Calculated properties

Q: What does r2SCAN+rVV10 give for a BaAs<sub>2</sub>(011) slab [Pc] (terminated by As over Ba, from the bulk band edges)?
A: The electron affinity χ is 3.27 eV.

Q: What does DFT-r2SCAN give for a Ti<sub>2</sub>Ru<sub>3</sub>As<sub>2</sub>(10-11) slab [R3m] (terminated by a half layer of As over Ru, Ti, Ru, As and Ru, from the bulk band edges)?
A: The electron affinity χ is 3.52 eV.

Q: What does DFT-HSE06 give for a wurtzstannite CZGS(120) slab (terminated by CuS over ZnS and CuS, from the bulk band edges)?
A: The electron affinity χ is 3.72 eV.

Task: estimate the DFT-HSE06 result for the (100) surface of HfTiO4 [I41md] (ending in O over HfTiO2, from the bulk band edges).
Answer: electron affinity χ 4.22 eV

Task: estimate the r2SCAN+rVV10 result for an alpha-Hg<sub>3</sub>S<sub>2</sub>Cl<sub>2</sub>(100) slab (terminated by 2 Cl over 2 Hg, from the bulk band edges).
Answer: electron affinity χ 4.95 eV

Task: estimate the DFT-HSE06 result for a half-Heusler YNiSb(100) slab (terminated by Ni over YSb, from the bulk band edges).
Answer: electron affinity χ 3.38 eV

Task: estimate the DFT-r2SCAN result for an orthorhombic perovskite yttrium scandate(121) slab (terminated by O over 2 O, O and O, from the bulk band edges).
Answer: electron affinity χ 1.66 eV

Task: estimate the DFT-r2SCAN result for a Ba<sub>3</sub>Lu<sub>4</sub>O<sub>9</sub>(01-12) slab [R32] (terminated by O over Ba, from the bulk band edges).
Answer: electron affinity χ 0.50 eV

Task: estimate the DFT-HSE06 result for a Ba<sub>5</sub>Bi<sub>3</sub>O(001) slab [I4/mcm] (terminated by 1.5 Ba (out of 2 Ba) over BiO, from the bulk band edges).
Answer: electron affinity χ 2.19 eV

Task: estimate the r2SCAN+U result for a cubic perovskite potassium nickel trifluoride(210) slab (terminated by NiF<sub>2</sub> over KF, from the bulk band edges).
Answer: electron affinity χ 1.96 eV

Q: What does DFT-HSE06 give for the (100) surface of Ba4Si2Te5Se3 [P1] (ending in half a plane of Se over Ba2SiTe2, from the bulk band edges)?
A: The electron affinity χ is 3.39 eV.

Q: What does r2SCAN+rVV10 give for a K<sub>2</sub>AuSb(310) slab [Cmcm] (terminated by Sb over 2 K, from the bulk band edges)?
A: The electron affinity χ is 1.77 eV.